First-principles data

[PET-MAD-S 1.6 (machine-learned potential)] Rb3TlTa2S2Br10 in Pmm2 (remark: doubtful: the cell and its end members may not have kept one structure): mixing enthalpy with respect to I4mm Tl2TaSBr5 and I4mm Rb2TaSBr5 = -2.103 meV per atom